Simulation summary

At the HSE12s level, Co2AgCu2Al5 (space group Cm, #8) shows a theoretical energy band gap of 0.00 eV.

According to r2SCAN+D3(BJ)-ATM, ordered Mg0.25Cd0.75S0.5Se0.5 (space group R3m, #160) has a hole effective mass (harmonic mean over directions) of 0.383 m_e.